HSE06 on r2SCAN geometries predicts that an O atom (bonded to 1 In, 1 Ga and 1 Zn; 2.79 Å from the defect) at an O vacancy holding one H (charge -1; as H on metal; the missing O was bonded to 4 In; nearest metals In at 1.9 Å, In at 2.0 Å, In at 2.5 Å, In at 2.7 Å and Ga at 3.6 Å) in low-density amorphous InGaZnO<sub>4</sub> (5.53 g/cm³) (remark: such values missed their lab check; a learned potential made the glass; metals trap two of the electrons, and in HSE06 such forms are almost never as stable as charge +1; includes a lasting rearrangement of the glass) has a C_Q(¹⁷O) of 5.16 MHz.